hydroxylated wurtzite ZnO(0001), with 5.6 bridging OH per nm², surface Zn atom (bonded to 3 O, and to O of the adsorbate; 1.3 Å below the adsorbate-free surface's top heavy atom) beside the adsorbed product of the step O-H* + Sn(OMe)4 → O-Sn(OMe)3* + MeOH, coverage 0.92 per nm² by PBEsol ΔSCF on r²SCAN+rVV10 geometries (remark: its lab check passed, but had no case like this; the slab has an unscreened polarization field; the slab's own field lowers the top's lines by roughly 0.2 eV against the substrate's; the product may have lower forms) → Zn 2p3/2 binding energy shift relative to the substrate peak 0.21 eV